DFT results

hexagonal CrNi3 (P-6m2, hexagonal), (11-20) surface, 3.7 Å thick | GGA-PBEsol | mean distance to the nearest neighbour 2.271 Å | distance between the film's outermost nuclei 2.305 Å | shortest distance between two atoms 2.019 Å
monoclinic LaCN2Cl (P21/m, monoclinic), (010) surface, 4.0 Å thick | GGA-PBEsol | mean distance to the nearest neighbour 1.779 Å | distance between the film's outermost nuclei 3.847 Å | shortest distance between two atoms 1.213 Å
Al, (111) film, about 12 Å thick, with Cu for the outermost Al | GGA-PBE | mean distance to the nearest neighbour 2.604 Å | height between the outermost atoms 8.519 Å | distance from a replaced site to the nearest atom of the rest of the film 2.543 Å
rhombohedral KGdOSe (R3m, rhombohedral), (11-20) surface, 5.8 Å thick | GGA-PBE | mean distance to the nearest neighbour 2.475 Å | distance between the film's outermost nuclei 5.532 Å | shortest distance between two atoms 2.152 Å